Calculated properties

Crystal; Space group; Functional; Result
monoclinic SrPb2Br6; C2/m; r²SCAN+rVV10; "6s orbital population per Pb atom (occupied states) 2.0; barycentre of the filled part of the Pb 6s band referenced to the valence band edge E_v -6.15 eV; 6p orbital population per Pb atom (occupied states) 1.4; 4p orbital population per Br atom (occupied states) 5.5; barycentre of the filled part of the Br 4p band referenced to the valence band edge E_v -1.38 eV"
tetragonal BaSn2BrF5; P4/nmm; r2SCAN; "4p orbital population per Br atom (occupied states) 5.5; barycentre of the filled part of the Br 4p band referenced to the valence band edge E_v -1.51 eV; 2p orbital population per F atom (occupied states) 5.7; barycentre of the filled part of the F 2p band referenced to the valence band edge E_v -4.67 eV"
monoclinic CdMnPa2O8; C2; r2SCAN; "5f orbital population per Pa atom (occupied states) 1.4; barycentre of the filled part of the Pa 5f band referenced to the valence band edge E_v -2.14 eV; 2p orbital population per O atom (occupied states) 4.7; barycentre of the filled part of the O 2p band referenced to the valence band edge E_v -2.46 eV"
orthorhombic La2CuGa3; Fmmm; r2SCAN; "4s orbital population per Ga atom (occupied states) 1.1; occupied Ga 4s band center relative to the Fermi level -6.28 eV; 4p orbital population per Ga atom (occupied states) 2.3; occupied Ga 4p band center relative to the Fermi level -1.94 eV"